{"formula": "VAg2As2", "sg": "C2/m", "xc": "r²SCAN+rVV10", "theoretical energy gap [eV]": 0.00}
{"formula": "Zr6AlGe", "sg": "Cm", "xc": "DFT (r2SCAN)", "mean atomic volume [Å^3/atom]": 21.1}